DFT results

Crystal  Space group  Method  Result
Bi1 Ru2 Y5  I4/mcm, #140  r2SCAN meta-GGA  interband contribution to ε2 at 0.5 eV 60; interband contribution to ε2 at 0.75 eV 42; interband contribution to ε2 at 1 eV 28; interband contribution to ε2 at 1.25 eV 26; interband contribution to ε2 at 1.5 eV 24; interband contribution to ε2 at 2 eV 20
Cr1 Mg1 S4 Y1  Imma, #74  r²SCAN shifted to the HSE06 gap  long-wavelength refractive index 2.43; ion-clamped dielectric constant 5.89; refractive index at 589 nm 2.63; optical birefringence (λ → ∞) 0.054; Δn(589 nm) 0.087; direct absorption onset at α = 1 μm⁻¹ 2.61 eV
B2 Ba1 Rh2  I4/mmm, #139  r2SCAN meta-GGA  G 54.4 GPa; Young's modulus 138 GPa; Poisson's ratio ν 0.27; crystal density 6.93 g cm⁻³; modulus of hydrostatic compression 90.9 GPa; elastic anisotropy index Aᵁ 2.5
Bi4 Ca1 La2 Sc1  P2/m, #10  r²SCAN+rVV10  interband contribution to ε2 at 3 eV 13; interband contribution to ε2 at 5 eV 9.7
Fr1 I5 K4  Immm, #71  r²SCAN+rVV10 shifted to the HSE06 gap  direct absorption onset at α = 1 μm⁻¹ 4.84 eV; calculated energy difference ΔE (absorption onset minus band gap) 0.03 eV; direct absorption onset at α = 10 μm⁻¹ 5.62 eV; direct absorption coefficient at 589 nm 0.00 per μm; η_max of an ideal 0.5 μm thick solar cell (direct transitions only) 0.0 %
Ca2 In9 Mg1  P4/mmm, #123  r2SCAN meta-GGA  formation enthalpy -0.30 eV per atom
Be1 S5 Sr2 Zr1  Cmc2_1, #36  r2SCAN meta-GGA  n(Zr 4d) per atom summed over filled states 2.5; n(S 3p) per atom summed over filled states 5.0; normalized first moment of the occupied S 3p projected density of states about the VBM -2.02 eV
silver aluminate  I-42d, #122  r2SCAN meta-GGA  energy separation between the two highest valence bands 0.08 eV